First-principles data

Immm Rb2PtS2(001) on Pnma YCrO3(001) | r2SCAN+rVV10 | W_sep 0.393 J/m² | closest atomic contact across the interface 2.76 angstrom | dipole potential step across the interface -1.27 eV